DFT results

SrLaAg2P2 in P-3m1 by SOGGA -> mean atomic volume 22 Å³ per atom
ordered Nb₃Te₀.₅Se₀.₅ in Pm3̄ by HSE -> E_form -0.3 eV per atom
TaCu₅ in P4/mmm by r²SCAN -> a-axis lattice constant 2.729 Å, c-axis length 10.15 Å, ρ 10.96 g/cm³, mean nearest-neighbor separation 2.522 Å
IrPdGe in P6̄2m by r²SCAN -> mean atomic volume 15 Å³ per atom